La2Pt3Pd3 [P-4m2] was studied in LDA, where its volume per atom equals 17.6 Å^3/atom. TiGeO4 [#65] was studied in PBE, where its heat of formation equals -2.30 eV per atom. Within LDA, Pb3Si4C3Ge4 [#160] is found to have a DOS within ~0.4 eV of E_F of 0.288 states/eV per atom. Within GW (G0W0@PBE), MgZnO2 [#156] is found to have a calculated band gap of 3.37 eV. In the lab, Mg0.5Zn0.5O (alloy) shows a band gap of 4.5 eV (film). Within r²SCAN, Ag6GaSb [Pmm2] is found to have a DOS within ~0.2 eV of E_F of 0.268 states/eV per atom. Within PBE, Zr3S4 [#65] ((100) biaxial strain, ε = +3%) is found to have a DOS within ~0.2 eV of E_F of 0.494 states/eV per atom and an average in-plane stress (σ_xx + σ_yy)/2 (tensile > 0) of 4.429 GPa. Within r²SCAN, KZnLuH6 [P3m1] (remark: doubtful: it relaxed to a cell whose proportions differ from the given one's by over 8%) is found to have a heat of formation of -0.19 eV per atom. MgZnSe2 [#156] (+1% [1-100] uniaxial strain, lateral dimensions fixed) was studied in PBE, where its min. optical phonon freq. at Γ (imag. as negative) equals 53.26 1/cm, its relative permittivity ε_r (electronic contribution, averaged over directions) equals 5.885 and its n_avg (long-wavelength limit, mean over directions) equals 2.426. Ba2CrMnO6 [#164] ((0001) biaxial strain, ε = -1%) was studied in PBE, where its DOS within ~0.2 eV of E_F equals 0.447 states/eV per atom, its spin polarization near the Fermi level equals 77.32 %, its maximum local spin moment equals 2.248 μB, its strain-induced change in total energy equals 1.935 meV/atom and its average in-plane stress (σ_xx + σ_yy)/2 (tensile > 0) equals -2.104 GPa. Within PBE, CSi3 [C2/m] is found to have a density ρ of 2.548 g/cm³, a nearest-neighbor distance averaged over all atoms of 2.018 Å, a lattice constant a of 13.04 Å, a cell parameter along the b axis of 3.655 Å, a cell parameter along the c axis of 5.871 Å and an angle β between the conventional lattice vectors a and c of 116.2 degrees. Within PBE, ScCu2 [#139] ((001) biaxial strain, ε = -1.6%) is found to have a min. optical phonon freq. at Γ (imag. as negative) of 160.9 1/cm. Within r²SCAN, HfZrTiN3 [#12] is found to have a heat of formation of -1.89 eV per atom.